We ran LAK on r²SCAN geometries on a Ga atom (bonded to 4 O; 3.58 Å from the defect) at interstitial H (charge +1; as a hydroxyl; nearest metals In at 2.5 Å, In at 2.6 Å, In at 2.7 Å, Zn at 2.9 Å and Ga at 3.2 Å) in amorphous InGaZnO4 of low density (4.75 g/cm³) (remark: such values missed their lab check; a learned potential made the glass) and found that its C_Q (e²qQ/h) of ⁷¹Ga is -9.3 MHz.